First-principles data

PBEsol+D3(BJ) predicts that YbAu2Si2 (space group I4/mmm, no. 139) (remark: doubtful) has a DOS within ~0.2 eV of E_F of 0.258 states/eV per atom. PBEsol gives the Pd2Ni(0 0 1) surface (space group I4/mmm, no. 139) (thickness t = 21.8 Å) an average nearest-neighbor distance of 2.563 Å, a film thickness (nucleus to nucleus) of 19.70 Å and a shortest interatomic distance d_min of 2.547 Å.